First-principles data

| compound | space group | system | theory | remark | result |
|---|---|---|---|---|---|
| gaseous SeMe2 | - | name: dimethylselenium | ωB97M-V//ωB97X-D3(BJ) | - | IP_vert 8.28 eV |
| OH-terminated α-quartz SiO2(0001) (9.7 geminal OH per nm²) after uptake of 5.6 HCl per nm² | - | 1.44 nm² surface cell | RPBE//r²SCAN+rVV10 | - | surface-modification-induced change in vacuum level relative to the electrostatic potential at the slab center 0.50 eV |
| HfO2/SiO2 gate stack on Si(110) | - | Si dangling bond (backed by three Si, a centre of the Pb family) (charge +1; 1.2 Å into the Si from the Si/SiO2 interface at the channel's lower face; nearest its centre are Si at 0.0 Å, Si at 2.3 Å and Si at 2.3 Å) in a stack | PBEsol on HSE06 geometries | atoms' shifts narrowly missed their lab check; one small model of the interface | initial-state shift in the 2p binding energy of one silicon atom caused by the defect centered 0.0 Å away 1.35 eV; initial-state ΔBE(Si 2p) due to the defect (single atom, lower ΔBE of 2 site types 2.3 Å from defect center) 0.48 eV; mean defect-induced chemical shift of the silicon 2p binding energy (initial state, 2 atoms, higher-valued of 2 environments at 2.3 Å from the defect centre) 0.59 eV; initial-state shift in the 1s binding energy of one oxygen atom caused by the defect centered 3.1 Å away 0.40 eV; initial-state shift in the 1s binding energy of one oxygen atom caused by the defect centered 3.3 Å away 0.45 eV; initial-state shift in the 1s binding energy of one oxygen atom caused by the defect centered 3.4 Å away 0.35 eV |
| SiMe3Cl adsorbed on bare anatase TiO2(101) | - | coverage 0.86 per nm², reacted: split into SiC3H9 (on O) and Cl (on Ti), 1 Si-Cl bond opened | rev-vdW-DF2//r²SCAN+rVV10 | not checked against measurements; other products may be lower | energy of reactive adsorption from the gas phase, negative for exothermic adsorption -1.11 eV |
| a regular Si-Si bond with added Cl near the interface of SiO2 on Si(001) (model 2) | - | 1.9 Å into the Si from interface 1 | HISS | one site in one model; the defect moves or rebonds away from this site; includes a wider rearrangement of the stack; not checked against measurements | dissociation energy for release of a free Cl atom, defect charge q = +1 in both initial and final states 3.46 eV; Cl binding energy with respect to the isolated atom, Fermi energy at the valence-band edge of Si (positive if binding is favourable) 2.14 eV; Cl detachment energy to a free atom (electron chemical potential at Si midgap, positive if bound) 1.43 eV |
| isolated system of one neutral silicon atom and one neutral krypton atom | - | lowest electronic state found, relative to the separated-atom limit | scalar-relativistic MP2 | not checked against measurements | interaction energy at a separation of 1.8 Å 5.067 eV; interaction energy at a separation of 2 Å 2.376 eV; interaction energy at a separation of 2.2 Å 1.104 eV; interaction energy at a separation of 2.4 Å 0.488 eV; interaction energy at a separation of 2.6 Å 0.184 eV; interaction energy at a separation of 2.8 Å 0.038 eV |
| reaction of adsorbed MoO(OH) with adsorbed H to give adsorbed MoO and H2O on the Si-terminated hexagonal MoSi2(10-11) surface | - | - | r²SCAN+rVV10//rev-vdW-DF2 | the same calculation in rev-vdW-DF2 missed its lab check; the barrier may be far too high, as the path may not begin at the reactant's lowest pose; only an estimate, as no saddle converged | ΔE‡ from the separately adsorbed reactants 2.42 eV |
| amorphous In-Zn oxide (In:Zn = 2:1) | - | In atom (bonded to 5 O; 4.00 Å from the defect) at an O vacancy holding one H (charge +1; as H on metal; the missing O was bonded to 3 In and 1 Zn; nearest metals Zn at 2.2 Å, In at 2.2 Å, In at 2.3 Å, In at 2.3 Å and Zn at 3.4 Å) | r²SCAN | not checked against measurements; a learned potential made the glass; without the cell's charged background, about 0.2 eV higher per unit of positive charge; with the core hole its sign may differ | initial-state indium 1s core-electron binding energy minus its mean value in the film without defects 0.33 eV; initial-state chemical shift of the In 1s XPS binding energy from the same atom's defect-free value 0.05 eV |
| BuNH2 adsorbed on bare Mo(110) | - | adsorbed as the whole molecule, 0.89 per square nanometre | r²SCAN+rVV10 | this method missed its lab check | energy of adsorption, negative when adsorption is favorable -1.65 eV |
| polar o-ZrO2 with 12.5% of the cations replaced by La, placed by filling adjacent cation planes normal to its b axis in turn, and 3.12% of the O sites vacant for compensation | - | zero external stress, Zr28La4O62 periodic cell, one domain, index 1 for the long axis and 3 for the polar axis, pointing along P relative to fluorite | DFT-LDA | not checked against measurements; linear only in small strains; functionals disagree widely | d33 0.0 pm/V; d33,f with in-plane substrate clamping, along c 0.05 pm/V |
| HF* → F* + H* on the Si-terminated IrSi(011) surface (b < a < c setting) | - | - | RPBE//rev-vdW-DF2 | not checked against measurements | ΔrE for separately adsorbed species -1.52 eV |
| beta-Si3N4 | - | gold in an interstitial position (Au_i), spin-polarized, total moment 1 μB at charge state -2 and 0 μB at charge state -3 | DD-r²SCAN | one charge is never the lowest (negative U); such barriers missed their lab check, and real ones can be far lower | classical barrier to electron trapping by the defect in charge state -2, from configuration-coordinate curves 0.00 eV; Marcus barrier for electron capture in charge state -2 0.00 eV |
| dissociation of adsorbed CI into C* and I* on Ru(0001) | - | - | RPBE//rev-vdW-DF2 | not checked against measurements | ΔrE for separately adsorbed species -1.66 eV |
| N_O defect in amorphous In2O3 | - | at an O position whose bonds to In were 2.06, 2.13, 2.21 and 2.44 Å long before the defect was created | HSE | a learned potential made the glass; not checked against measurements, and a related check on crystals missed; one site in one model | O-vacancy filling reaction energy vs. ½N2 (q_empty = 0, q_filled = -1, EF at CBM, favorable below zero) 1.16 eV |
| Al substituting for Ti at the (113) twin boundary in C54 TiSi2 | - | 2.79 solute atoms per nm², axes named a < b < c | r²SCAN | - | nearest-neighbor Al-Si distance (shortest) 2.52 Å; nearest-neighbor Al-Ti distance (shortest) 3.04 Å; Bader charge of the Al solute 1.77 e; grain boundary expansion relative to the clean boundary, measured along the boundary normal 0.08 Å |
| ScPtSi | Pnma | axes b < a < c | r²SCAN | - | a 6.607 Å; unit cell dimension b 4.138 Å; lattice constant c 7.273 Å |
| α-Al2O3 | - | chlorine–oxygen complex (Cl_O–O_i), minimum-energy configuration at every charge state | DD-r²SCAN | not checked against measurements | P_min (q = -1, EF at VBM), lowest principal value of the elastic dipole tensor Pij (P > 0 for expansion) 21.6 eV; elastic dipole P_mid (intermediate eigenvalue, positive for outward expansion of the crystal), charge -1, EF = VBM 40.8 eV; maximum eigenvalue of the elastic dipole tensor Pij for q = -1 and EF = E_VBM (positive = expansive) 48.8 eV |
| gaseous GeOF2⁺ | - | doublet, cation of: difluorooxogermanium | ωB97X-D3(BJ) | - | vibrational zero-point energy 0.195 eV |
| wurtzite AlN doped with 4.17% Fe on the cation sites | - | fully relaxed Al46Fe2N48 supercell, one special quasi-random structure | r²SCAN | - | static k value perpendicular to the c-axis at fixed strain 8.03; static k value along c at fixed strain 9.47 |
| Sb_Ru defect 2.2 Å beneath the CsCl-type RuSi(110) surface with mixed Ru/Si termination | - | - | rev-vdW-DF2 | metastable, as a structure with a displaced host atom lies over 1 eV lower | vertical offset of Sb above the highest atoms of the clean substrate -1.91 Å; Sb off-centering distance 0.30 Å; Sb–Ru NN distance 2.67 Å; Sb–Si NN distance 2.70 Å; AIM atomic charge q_Sb 0.31 e; maximum atomic displacement d_max in the host 0.61 Å |
| Σ5 (210)[001] symmetric tilt grain boundary in fcc Ir | - | extension normal to the interface at 0 K, in-plane cell vectors frozen, 30-site bicrystal, minimum width 3.9 Å, interfaces 13 Å apart, 450 eV kinetic energy cutoff, strain relative to the solute-free bicrystal length, tensile stress positive | RPBE | a rearranged structure's, as it has already given way in part | normal stress σn (ε = 7.5%) 25.4 GPa; normal stress σn (ε = 8.25%) 27.2 GPa |
| N-adsorbed Ni(100) (θ = 16.7 N/nm², initially adsorbate-free surface) | - | 0.96 nm² surface cell | r²SCAN+rVV10 | a rebuilt layer, which a real surface needn't reach; its electronic state is in doubt | ⟨q_Bader⟩, added N, CN_Ni = 5 -1.08 e; mean bonded N-Ni interatomic distance, added N attached to 5 Ni 1.814 Å |
| the gas-phase reaction CH3N(CH3)CHCHN(CH3)CH3 → 2 CH3N(CH)CH3 | - | - | PBE0-D3(BJ) | not checked against measurements | molar enthalpy of reaction at 298 K 382.1 kJ mol⁻¹; ΔS_rxn (298 K, 1 bar) 186 J/(mol K) |
| amorphous In-Ga-Zn-O (In:Ga:Zn = 1:4:1) | - | O atom (bonded to 3 Ga; 2.95 Å from the defect) at interstitial H (charge -1; as H on metal; nearest metals Ga at 1.6 Å, Ga at 2.5 Å, In at 2.7 Å, Ga at 2.9 Å and Ga at 3.4 Å) | HSE06 on r²SCAN geometries | such values missed their lab check; a learned potential made the glass; usually not the lowest form at this charge | ¹⁷O quadrupole coupling constant (C_Q) 5.88 MHz |